## InNa₃O₈P₂ (space group C2/m, #12)
r2SCAN meta-GGA results
m_h* (∥ b): 1.7 mₑ
hole eff. mass (21° from [101]): 2.1 mₑ
hole eff. mass (10° from [101̄]): 5.0 mₑ

## C₂₂H₁₆Cd₂N₆O₈ (space group P1̄, #2)
r²SCAN+rVV10 results
m_h* (12° from a): 4.2 mₑ
effective mass of holes at 13° to the ab-plane normal: 6.8 mₑ

## NbIrS4 (space group Pmn21)
r²SCAN+rVV10 results
m_h* (∥ b): 1.4 mₑ
hole effective mass along [100]: 1.5 mₑ
c-axis hole effective mass: 5.0 mₑ

## germanium dibromide (space group P2₁/c, #14)
r²SCAN+rVV10 results
c-axis hole effective mass: 1.5 mₑ
m_h* (∥ b): 2.3 mₑ
effective mass of holes normal to the (100) plane: 15 mₑ

## F₈Gd₂Sr (space group C2/m, #12)
r2SCAN meta-GGA results
m_h* (9° from a): 3.4 mₑ
m_h* (∥ b): 5.5 mₑ
effective mass of holes at 9° to the ab-plane normal: 29 mₑ

## Cs₄Te₈UY₃ (space group R3̄m, #166)
r²SCAN+rVV10 results
hole effective mass in the ab plane: 5.6 mₑ

## CeInTe₂ (space group R3̄m, #166)
r²SCAN+rVV10 results
hole effective mass in the ab plane: 0.39 mₑ
c-axis hole effective mass: 0.28 mₑ

## C4H2N4S4 (space group C2/c)
r²SCAN+rVV10 results
c-axis hole effective mass: 7.2 mₑ
effective mass of holes normal to the (100) plane: 8.7 mₑ
m_h* (∥ b): 11 mₑ

## InCrSbF6 (space group P1)
r²SCAN+U+rVV10 results
hole eff. mass (17° from [101]): 1.8 mₑ
hole eff. mass (16° from [111̄]): 4.1 mₑ
effective mass of holes at 19° to the ac-plane normal: 12 mₑ

## Sr(OH)I·4H₂O (space group P1̄, #2)
r²SCAN+rVV10 results
effective mass of holes at 15° to the ac-plane normal: 0.74 mₑ
m_h* (15° from a): 8.5 mₑ

## Ba6Ti5OS15 (space group C2221)
r2SCAN meta-GGA results
hole effective mass along [100]: 0.83 mₑ
c-axis hole effective mass: 2.0 mₑ
m_h* (∥ b): 7.9 mₑ

## Li₂NpSe₆Sn₃ (space group C2/m, #12)
r²SCAN+rVV10 results
effective mass of holes at 2° to the ab-plane normal: 0.42 mₑ
m_h* (2° from a): 0.66 mₑ
m_h* (∥ b): 1.2 mₑ

## Cs₂I₄Ti (space group Fmmm, #69)
r²SCAN+U+rVV10 results
m_h* (∥ b): 2.0 mₑ
hole effective mass along [100]: 4.1 mₑ

## Na₂O₆RhSc₂ (space group C2/m, #12)
r2SCAN meta-GGA results
m_h* (2° from a): 2.6 mₑ
m_h* (∥ b): 6.0 mₑ
effective mass of holes at 2° to the ab-plane normal: 36 mₑ

## GdHf₄La₃O₁₄ (space group R3̄m, #166)
r2SCAN meta-GGA results
hole effective mass in the ab plane: 1.6 mₑ
c-axis hole effective mass: 1.7 mₑ

## thallium(I) oxalate (space group P2₁/c, #14)
r2SCAN meta-GGA results
hole eff. mass (16° from [101̄]): 1.1 mₑ
hole eff. mass (16° from [101]): 2.1 mₑ
m_h* (∥ b): 3.4 mₑ

## AcFeLaN₃ (space group P2₁/m, #11)
r2SCAN meta-GGA results
m_h* (∥ b): 1.4 mₑ
m_h* (2° from a): 1.8 mₑ
effective mass of holes at 2° to the ab-plane normal: 6.7 mₑ

## Mg₄N₄Zr (space group P1̄, #2)
r2SCAN meta-GGA results
effective mass of holes at 36° to the ac-plane normal: 1.9 mₑ
hole effective mass m_h* at 42° from the (100) normal: 2.8 mₑ
m_h* (41° from a): 6.9 mₑ

## Pb₂Rb₂S₃ (space group C2/c, #15)
r²SCAN+rVV10 results
hole eff. mass (8° from [101̄]): 1.1 mₑ
hole eff. mass (19° from [101]): 1.5 mₑ
m_h* (∥ b): 1.7 mₑ

## Ca₂GaS₅Sc (space group Cmc2₁, #36)
r2SCAN meta-GGA results
c-axis hole effective mass: 1.1 mₑ
m_h* (∥ b): 1.3 mₑ
hole effective mass along [100]: 1.4 mₑ

## Ag2HgSiS4 (space group I-42m)
r2SCAN meta-GGA results
hole effective mass in the ab plane: 0.74 mₑ

## F₅RbTe (space group Pnma, #62)
r2SCAN meta-GGA results
m_h* (∥ b): 15 mₑ

## TlHgInCl2 (space group P21/m)
r²SCAN+rVV10 results
hole eff. mass (7° from [101̄]): 0.77 mₑ
hole eff. mass (9° from [101]): 1.7 mₑ
m_h* (∥ b): 2.2 mₑ

## K₃Pm₃S₈Zr (space group R3̄m, #166)
r²SCAN+rVV10 results
hole effective mass in the ab plane: 0.64 mₑ
c-axis hole effective mass: 7.5 mₑ